When La10Al4Ge11 [C2/m, no. 12] is calculated with r2SCAN, the ⟨q_Bader⟩(La) is 1.34 e, the ⟨q_Bader⟩(Al) is 0.40 e and the ⟨q_Bader⟩(Ge) is -1.36 e.
When Hf6Pd7Ga16 [Fm-3m, no. 225] is calculated with r2SCAN, the ΔHf is -0.55 eV per atom.
When La2PtAl6Si4 [R-3m, no. 166] is calculated with r2SCAN, the La 5d PDOS at EF (states/eV/La atom) is 0.49, the La 4f PDOS at EF (states/eV/La atom) is 0.064, the Pt 5d PDOS at EF (states/eV/Pt atom) is 0.084, the Al 3p PDOS at EF (states/eV/Al atom) is 0.14 and the Si 3p PDOS at EF (states/eV/Si atom) is 0.14.
We ran r2SCAN+rVV10 on Sr2Pt4Bi3Sb [P-4m2, no. 115] and found that its density of electronic states at εF is 0.47 per eV per atom.
We ran r2SCAN+rVV10 on ZnAl2Br8 [C2/m, no. 12] and found that its me* (DOS) is 0.78 m₀, its electron effective density of states (Nc) at 300 K is 1.7e+19 cm⁻³, its energy difference between the first and second conduction bands is 0.94 eV, its hole eff. mass is 3.0 m₀, its valence-band density-of-states effective mass is 6.1 m₀ and its effective DOS Nv (T = 300 K) is 3.7e+20 cm⁻³.
When PbSe2 [Pnnm] is calculated with r2SCAN+rVV10 (remark: elastically unstable), the C11 is 48.7 GPa, the C12 is 42.6 GPa, the C13 is 25.7 GPa, the C22 is 87.7 GPa, the C23 is 31.3 GPa and the C33 is 39.4 GPa.
We ran HSE06 on Cu3TaTeSe2S [Cm, no. 8] and found that its theoretical band gap is 2.20 eV.
When TiVSn4 [I4/mcm, no. 140] is calculated with r2SCAN, the Curie temperature is 990 K, the mean-field estimate of the ordering temperature is 1190 K, the paramagnetic Curie temperature θp is 1190 K and the bandwidth of spin-wave excitations is 494 meV.